Simulation summary

SevenNet-l3i5 (machine-learned potential) run on Cr8Co in I4/mmm finished: E_f = 0.0 eV atom⁻¹
DFT (r2SCAN) run on Cd3SeTe2 in Cc finished: E_f = -0.6 eV atom⁻¹